Calculated properties

bare Ta(110) surface, surface Ta atom (bonded to 10 Ta, and to O of the adsorbate; 0.1 Å above the adsorbate-free surface's top heavy atom) beside reacted AlMe2(OiPr) (split into C5H12AlO (on Ta) and H (on Ta)), adsorbate coverage of 0.81 per nm² by PBEsol ΔSCF on r²SCAN+rVV10 geometries (remark: its lab check passed, but had no case like this; other products may be lower) → Ta 4f7/2 binding energy (referenced to the Fermi level, calibrated to one measured line) 22.08 eV, Ta 4f7/2 CLS relative to the substrate component 0.52 eV
amorphous InGaZnO4 slab bearing 6.9 OH per square nanometer of surface, band of the O-H stretch of weakly hydrogen-bonded OH bonded to Ga and In (one mode per cell) at the reacting site after the step O-H* + Si(OEt)4 → O-Si(OEt)3* + EtOH, 1.2 nm² per periodic cell by rev-vdW-DF2 (remark: one small patch, and a learned potential made the glass; the product may have lower forms) → average interatomic distance in the bonds that stretch 0.977 Å
zinc-blende SiGe, defect pair of an interstitial H atom and a substitutional Ga impurity at the Si site (H_i–Ga_Si), ordered alloy phase, net charge -1, electron spin 1/2, defect symmetry ≈ Cs by r²SCAN on HSE06 geometries (remark: this charge is never the stable one; probably depends on the cell's size) → net spin magnetization summed over all Ga sites 0.00 electrons, net spin magnetization summed over all Ge sites 0.35 electrons, net spin magnetization summed over all H sites 0.05 electrons, net spin magnetization summed over all Si sites 0.60 electrons
Zn on the Ti site at the (113) twin boundary in C54 TiSi2, one impurity atom per 0.72 nm², a being the shortest cell edge and c the longest by GGA-PBEsol (remark: not checked against measurements; the fracture surfaces are metastable) → Rice-Wang ΔW_sep per solute, no solute migration to a better surface site after cleavage (< 0 embrittling) -0.63 eV
adsorbed Al(CH3)2 on Al-terminated RuAl(100) carrying 13.0 pre-adsorbed F per nm², slab cell with a surface area of 1.07 nm² by rev-vdW-DF2 (remark: this method missed its lab check on clean surfaces; the surface itself rearranges) → formation energy E_f with respect to solid aluminum and gaseous CH4 and H2 -1.09 eV
step in which adsorbed CHCHCHCHCH and adsorbed O react to give adsorbed CHCHCCHCH and adsorbed OH on Rh(100) by harmonic transition-state theory on r²SCAN+rVV10//rev-vdW-DF2 (remark: the same calculation in rev-vdW-DF2 missed its lab check on barriers) → log10 of the forward reaction rate per site in s⁻¹ at unit coverages and 200 °C -0.2, log10 of the forward reaction rate per site in s⁻¹ at unit coverages and 300 °C 2.2, log10 of the forward reaction rate per site in s⁻¹ at unit coverages and 400 °C 3.9, log10 of the reverse rate constant in s⁻¹ at 300 °C, per site at unit coverages -1.3
Rh monomer at a close-packed step on Pt(100) by transition-state theory on PBEsol with r²SCAN+rVV10's prefactor (remark: the same calculation in r2SCAN+rVV10 missed its lab check on barriers; functionals disagree on its spin) → hop-over (roll-over) step-descent rate per path at 25 °C 2.3e-12 s⁻¹, hop-over (roll-over) step-descent rate per path at 100 °C 1.7e-07 s⁻¹, hop-over (roll-over) step-descent rate per path at 250 °C 0.059 s⁻¹, hop-over (roll-over) step-descent rate per path at 400 °C 69 s⁻¹
a-In-Ga-O (cation ratio In:Ga = 1:5), O atom (neighbours Ga at 1.85 Å (which has 4 O), Ga at 1.87 Å (3 O), Ga at 1.92 Å (4 O); 2.62 Å from the defect) at an O vacancy holding two H (charge 0; as two H on metals; the missing O was bonded to 3 Ga; nearest metals Ga at 1.9 Å, Ga at 2.0 Å, Ga at 2.1 Å, Ga at 3.7 Å and Ga at 3.9 Å) by LAK on r²SCAN geometries (remark: such values missed their lab check; a learned potential made the glass) → ¹⁷O quadrupole coupling constant (C_Q) 5.10 MHz, asymmetry parameter of the nuclear quadrupole interaction 0.28
monoclinic Ga2O3, defect pair of a Ga monovacancy and a substitutional N impurity at the O site (V_Ga–N_O), Ga site: 4-fold O coordination, mean distance 1.84 Å, O site: 3-fold Ga coordination, mean distance 1.87 Å, net moment 0 μB (q = +2) and 1 μB (q = +1) by DD-r²SCAN + one-dimensional multiphonon theory with HSE06 coupling (remark: one charge is never the lowest (negative U); the same atoms are lower as another defect; it has rearranged away from the named sites; from an extrapolated curve; such values missed their lab check badly, and real capture can be far faster) → direct nonradiative multiphonon electron capture cross section at room temperature, initial charge state +2 3.8e-15 cm²
ZB GaAs, interstitial K atom (K_i), lowest-energy structure on the migration pathway by GGA-PBEsol (remark: the same calculation in r2SCAN missed its lab check) → relaxation volume in charge state +1 with the Fermi level at the valence band maximum 29.8 Å3, relaxation volume for q = +1, EF at the CBM 46.9 Å3
an extra Cu atom in silicon-rich hydrogenated amorphous silicon nitride (SiN:H) with 13% H, charge +1, mean over cells by r²SCAN+rVV10 on r²SCAN geometries (remark: not checked against measurements; the glass is a bond-switching model; a lower path may be missing) → overall barrier to travel 10 Å from the most stable position 1.56 eV
GaF3(01-12) slab at its fivefold-coordinated site, ligand transfer F* + HCl → Cl* + HF, which hands Cl to a top Ga atom (originally bonded to 5 F), 2.01 nm² slab cell by RPBE//r²SCAN+rVV10 (remark: not checked against measurements; the ligand ends on another atom) → reaction energy from the most strongly bound state found to the separated products 0.69 eV